We ran DFT-PBEsol on chalcopyrite ZnGeP2 (I-42d) and found that its CBM effective mass is 0.35 mₑ.
When Ag3I4Na (P-43m) is calculated with GFN1-xTB (tight binding), the CBM effective mass is 0.27 mₑ.